Simulation summary

With hybrid DFT (HSE06), we obtain for MnCoPd2Ni2 (No. 10) (+0.75% uniaxial strain along [010]) an electronic DOS in a window of about ±0.2 eV centered on the Fermi energy of 0.220 states/eV per atom, a degree of spin polarisation around EF of -13.67 % and a maximum local spin moment of 4.130 μ_B.

With WC, we obtain for Ti5In (No. 65) an electronic DOS in a window of about ±0.2 eV centered on the Fermi energy of 1.398 states/eV per atom.

With sX-LDA, we obtain for PdNiSi2 (No. 99) an electronic DOS in a window of about ±0.2 eV centered on the Fermi energy of 0.228 states/eV per atom and an average electron speed at the Fermi level of 9.053 10⁵ m/s.

With DFT (LDA), we obtain for orthorhombic SrCuO2 an electronic DOS in a window of about ±0.2 eV centered on the Fermi energy of 0.171 states/eV per atom.

Calculations on Li2CdSn (No. 216) with DFT (LDA) yield an electronic DOS in a window of about ±0.2 eV centered on the Fermi energy of 0.091 states/eV per atom.

Calculations on Ba2AlBi5 (No. 107) with DFT (r2SCAN) yield an electronic DOS in a window of about ±0.2 eV centered on the Fermi energy of 0.604 states/eV per atom, a shear modulus (VRH average) of 11.00 GPa, a polycrystalline Young's modulus (Hill) of 29.32 GPa, an elastic constant C11 of 55.82 GPa, an elastic constant C12 of 16.71 GPa and an elastic constant C13 of 23.51 GPa.

Calculations on Ti3SeTe5 (No. 156) (on the lattice of Zr3SeTe5) with DFT (LDA) yield an electronic DOS in a window of about ±0.2 eV centered on the Fermi energy of 0.597 states/eV per atom.

With LDA (VWN), we obtain for NiTe (I4/m) an electronic DOS in a window of about ±0.2 eV centered on the Fermi energy of 0.692 states/eV per atom.